First-principles data

crystal	symmetry	case	theory	DOS near EF (about ±0.4 eV) [states/eV per atom]
AuNi5Te8	I-4m2	neutral Te vacancy (next to 1 Au and 3 Ni), 28-atom cell	DFT-r2SCAN	0.578